{"compound": "YGeCl", "space_group": "P4/nmm", "system": "(001) surface", "method": "r2SCAN+rVV10", "work function φ [eV]": 2.7}
{"compound": "TaIrB3", "space_group": "Cmcm", "system": "(151) surface", "method": "r2SCAN meta-GGA", "work function φ [eV]": 4.7}
{"compound": "cubic AuGaAl(100) surface", "space_group": "F4̄3m", "method": "r2SCAN meta-GGA", "work function φ [eV]": 4.6}
{"compound": "rhombohedral Hf₅Pb₂B₈(0001) surface", "space_group": "R3̄m", "method": "r2SCAN meta-GGA", "work function φ [eV]": 4.5}
{"compound": "cubic Rh₂ZnGa(110) surface", "space_group": "Fm3̄m", "method": "r2SCAN meta-GGA", "work function φ [eV]": 4.8}
{"compound": "Ti2TcBe", "space_group": "P4/mmm", "system": "(103) surface", "method": "r2SCAN meta-GGA", "work function φ [eV]": 4.3}
{"compound": "cubic Gd₂Ru₂O₇(110) surface", "space_group": "Fd3̄m", "method": "r2SCAN meta-GGA", "work function φ [eV]": 4.2}
{"compound": "orthorhombic WMo₂Ni₃Pd₃(010) surface", "space_group": "Pbcm", "system": "NM calculation", "method": "r2SCAN meta-GGA", "work function φ [eV]": 4.9}
{"compound": "hexagonal WRe₂N(0001) surface", "space_group": "P6̄m2", "method": "r2SCAN meta-GGA", "work function φ [eV]": 5.7}
{"compound": "AcCo2Si2", "space_group": "P21/c", "system": "(011) surface, no spin", "method": "r2SCAN meta-GGA", "work function φ [eV]": 2.6}
{"compound": "hexagonal Laves phase MgIr₂(101̄0) surface", "method": "r2SCAN meta-GGA", "work function φ [eV]": 4.2}
{"compound": "Co2SiP", "space_group": "P21/c", "system": "(010) surface, no spin", "method": "r2SCAN meta-GGA", "work function φ [eV]": 4.9}
{"compound": "rhombohedral Mg₈InBi₆(0001) surface", "space_group": "R3̄", "method": "r2SCAN+rVV10", "work function φ [eV]": 4.3}
{"compound": "orthorhombic BaPd₂Sn(210) surface", "space_group": "Pnma", "method": "r2SCAN meta-GGA", "work function φ [eV]": 3.4}
{"compound": "orthorhombic Ti₂MoAl(001) surface", "space_group": "Pmma", "method": "r2SCAN meta-GGA", "work function φ [eV]": 4.4}
{"compound": "cubic ThCu₄Au(110) surface", "space_group": "F4̄3m", "method": "r2SCAN meta-GGA", "work function φ [eV]": 4.1}
{"compound": "trigonal PdAlTe₂(011̄6) surface", "space_group": "P3̄m1", "method": "r2SCAN+rVV10", "work function φ [eV]": 4.7}
{"compound": "monoclinic Ni₄SnGe(100) surface", "space_group": "P2₁/m", "system": "NM calculation", "method": "r2SCAN meta-GGA", "work function φ [eV]": 4.6}
{"compound": "rhombohedral Ba₉Pd₆O₂(022̄1) surface", "space_group": "R3̄", "method": "DFT (PBEsol)", "work function φ [eV]": 2.1}
{"compound": "trigonal Gd₂C(0001) surface", "space_group": "P3̄m1", "method": "r2SCAN meta-GGA", "work function φ [eV]": 3.5}
{"compound": "trigonal Sc₄Cu₇Be(011̄2) surface", "space_group": "P3̄m1", "method": "r2SCAN meta-GGA", "work function φ [eV]": 3.3}
{"compound": "orthorhombic NbPt(001) surface", "space_group": "Pmmm", "method": "r2SCAN meta-GGA", "work function φ [eV]": 5.0}
{"compound": "orthorhombic YNiGa(201) surface", "space_group": "Pnma", "system": "NM calculation", "method": "r2SCAN meta-GGA", "work function φ [eV]": 3.5}
{"compound": "C40 NbSi₂(101̄3) surface", "space_group": "P6₂22", "method": "r2SCAN meta-GGA", "work function φ [eV]": 4.6, "expt.": "NbSi2 (P6222): work function = 4.19 eV (298 K)"}